crystal  space group  case  theory  surface energy [J/m²]
ScCo₆Al₅ intermetallic  Cmmm, orthorhombic  (001) surface, terminated by a half layer of ScAl₂, with 3 Co beneath  r2SCAN  2.75
gadolinium manganese aluminum sulfide (Gd₃MnAlS₇)  P6₃, hexagonal  (10-10) surface, terminated by a half layer of Mn, with 2 S beneath  r2SCAN  0.71
Zr₆Rb₄CCl₁₈(110)  C2/m, monoclinic  Rb-terminated, with Cl and Cl beneath  r2SCAN+rVV10  0.25
titanium boride (Ti₃B₂)  P4/mbm, tetragonal  (110) surface, terminated by a half layer of Ti, with Ti beneath  r2SCAN  2.73
PrCuPb intermetallic  P6₃/mmc, hexagonal  (0001) surface, terminated by a half layer of Pr, with CuPb beneath  r2SCAN  1.13
yttrium ruthenium germanide (Y₃Ru₄Ge₁₃)  Pm-3n, cubic  (110) surface, terminated by a half layer of Ru₂Ge, with 3 Ge beneath  r2SCAN  1.13
LaSn intermetallic  Cmcm, orthorhombic  (110) surface, La-terminated, with Sn beneath  r2SCAN  1.14
ZrSe3  Cmcm  (010) surface, ending in 2 Se over Zr  r2SCAN+rVV10  0.15
molybdenum iridium boride (Mo₂IrB₂)  Pnnm, orthorhombic  (100) surface, Mo-terminated, with IrB₂ beneath  r2SCAN  3.26
SrRhPt intermetallic  Imma, orthorhombic  (011) surface, terminated by a half layer of Pt, with Sr beneath  r2SCAN  1.29
NbRh intermetallic  Pmma, orthorhombic  (101) surface, Rh-terminated, with Nb beneath  r2SCAN  2.51
ZnBaAsF(102)  P4/nmm, tetragonal  ZnF-terminated, with BaAs beneath  r2SCAN  0.49
indium vanadium fluoride (InVF₄)  C2/c, monoclinic  (100) surface, terminated by a half layer of In, with F beneath  r2SCAN+U  0.16
BeAs2  C2/c  (001) surface, ending in BeAs over 2 As  r2SCAN  1.14
yttrium cadmium germanide (Y₂CdGe₂)  P4/mbm, tetragonal  (110) surface, terminated by a half layer of Cd, with Y beneath  r2SCAN  1.22
TiIrPtAl intermetallic  I-4m2, tetragonal  (001) surface, terminated by a half layer of IrPt, with TiAl beneath  r2SCAN  2.51
Al₂BaSi₃O₄N₄(110)  Cmc2₁, orthorhombic  Ba-terminated, with N beneath  r2SCAN  1.56
lanthanum tin oxide (La₃SnO₂)  I4/mmm, tetragonal  (110) surface, terminated by a half layer of La, with LaSnO₂ beneath  r2SCAN  0.91
KC₆O₃NH₂Cl₂(01-1)  P-1, triclinic  terminated by a half layer of Cl, with H beneath  r2SCAN+rVV10  0.15
calcium iridium oxide (Ca₂Ir₃O₈)  R-3m, rhombohedral  (01-12) surface, terminated by a half layer of Ir, with O beneath  r2SCAN  1.31
Fe₂SrOS₂(021)  Pmmn, orthorhombic  S-terminated, with FeO, S and Fe beneath  r2SCAN  0.63
Ca3Ga4O9  Cmm2  (110) surface, ending in half a plane of O over Ga  r2SCAN  1.40
tungsten carbide (W₂C)  Pnnm, orthorhombic  (010) surface, W-terminated, with C beneath  r2SCAN  3.38
BaSiO₃(110)  C2/c, monoclinic  terminated by a half layer of Ba, with O, O, Ba and Si beneath  r2SCAN  0.67